First-principles data

[DFT (PBE)] ZrTi₂N₃ in P3̄m1: density of states within about 0.2 eV of the Fermi energy = 0.357 states/eV per atom
[hybrid DFT (HSE06)] GaAs, neutral gallium monovacancy (V_Ga), 54-atom cell: calculated maximum gap around the Fermi energy = 0.804 eV, calculated energy of the lowest unoccupied state relative to the highest occupied state = 0.147 eV, largest local spin magnetic moment μ_spin = 0.252 μB; vs experiment: undoped GaAs (sphalerite, F-43m): band gap 1.42 eV (298 K)
[DFT (PBE)] Pb₃Cd₃SeS₂Te₃ in Cm: mean atomic volume = 28.2 Å3/atom
[DFT (PBEsol)] Sr₄As₂O in I4/mmm, barium on the strontium site (Ba_Sr) (10-fold site), 1 in 20 (remark: doubtful): substitution energy E_sub = -0.05 eV
[DFT (LDA)] Al3Si in P63/mmc: mean atomic volume = 15.3 Å3/atom
[DFT (LDA)] SrAg2Sn2 in I4/mmm, (100) surface, 4.6 Å film: mean nearest-neighbor separation = 2.807 Å, z_max − z_min of the slab's atomic positions = 2.976 Å, minimum interatomic distance = 2.720 Å
[DFT (r2SCAN)] Au, film, in (111) orientation,, about 13 Å thick, with W for the outermost Au (remark: doubtful): E_vac − EF = 5.31 eV
[DFT (PBEsol)] InScAlN₃ in Cm: calculated VBM–CBM gap = 1.84 eV
[DFT (r2SCAN)] CuGaTe2 in R-3m, (11-20) surface, 8.1 Å film: E_vac − EF = 4.92 eV
[revPBE+D3(BJ)] cubic Na3SbSe4 in I-43m (remark: doubtful: it includes the strain energy of another functional's geometry): ΔEf = -0.74 eV/atom
[DFT (LDA)] δ-ZnCl₂: CBM effective mass = 0.39 m₀
[PBE+D3(BJ)] SnSSe in P3m1, nitrogen on the sulfur site (N_S) (site 1 of 2), 1 in 8: substitution energy E_sub = 2.99 eV